| Compound | Symmetry | Case | Theory | Remark | Result | experiment |
|---|---|---|---|---|---|---|
| chromium disilicide (CrSi$_{2}$) | P6$_{4}$22 | - | PBEsol | - | calculated smallest direct gap 0.526 eV | smallest direct gap = 0.67 eV (optical absorption) |
| Mn$_{2}$ZnTe$_{4}$ | Fd$\bar{3}$m | -0.75% biaxial strain in the (111) plane | PBE | - | net moment 1.12 μB per atom | - |
| FeVCl$_{6}$ | - | two-dimensional crystal | HSE06 | - | largest spin moment on one atom 4.066 μB | - |
| GeSi$_{13}$ | R3m | - | TPSS | doubtful: it includes the strain energy of another functional's geometry | energy of formation 0.01 eV per atom | - |
| ZnCdMg$_{2}$O$_{4}$ | P4mm | +0.8% uniaxial strain along [110] | PBEsol | - | calculated smallest direct gap 2.084 eV | - |
| MnTiPb$_{2}$O$_{6}$ | P4/mmm | -2.4% uniaxial strain along [110], other dimensions held | LDA | - | mean distance to the nearest neighbour 2.036 Å; shortest distance from O to its first shell of neighbours 1.850 Å; longest distance from O to its first shell of neighbours 1.962 Å | - |
| YSc2AlN4 | P2/m | - | PBE | doubtful: the gap is so narrow that the bands may be inverted | mean electron mass 0.19 electron masses | - |
| Al$_{2}$CuAg | P4/mmm | - | LDA | - | density of states within about 0.2 eV of the Fermi level 0.355 states/eV per atom; mean Fermi velocity 9.282 10⁵ m/s | - |